At the hybrid DFT (HSE06) level, CsIrPoO₆ [Imma] shows a calculated minimum direct band gap of 0.37 eV.
At the DFT (r2SCAN) level, Ag₂Au₈Bi [C2/m] shows an unscreened free-electron (Drude) plasma energy of 5.29 eV, a lowest principal unscreened plasma frequency of 4.79 eV, a negative of the ratio of the real to the imaginary part of the permittivity at 633 nm of 1.1, a solar absorptance at zero transmittance of 28 %, a luminous transmittance of a 10 nm thick film of 34 % and a width of the photon-energy range with hyperbolic dispersion of 0.00 eV.
At the DFT (r2SCAN) level, Pb₂BiTaO₆ [R-3] shows an energy spacing of the two uppermost valence bands of 0.44 eV.
At the r2SCAN+rVV10 level, Cu₂HgGeTe₂Se₂ [Fmm2] shows a bulk modulus of 59 GPa.